Q: What does DFT-r2SCAN give for copper zirconium nitride (CuZr₂N₃) [P2₁/m, no. 11]?
A: The net magnetic moment μ is 0.00 Bohr magnetons per atom.